Calculated properties

According to GW (G₀W₀@PBE), InAlPAs (space group Pmm2, orthorhombic) has a theoretical E_gap of 1.6 eV. At the GW (G₀W₀@PBEsol) level, InGa2AlP4 (space group P-4m2, tetragonal) (under uniaxial strain of +4.5% in the [001] direction) shows a theoretical E_gap of 1.9 eV. According to PBEsol, LiNi3Cu3Ge (space group Amm2, orthorhombic) has a theoretical E_gap of 0.0 eV. According to HSE06, SnGe3Se4 (space group Pm, monoclinic) (uniaxial [010] strain of -3.6%, laterally clamped) has a theoretical E_gap of 0.6 eV.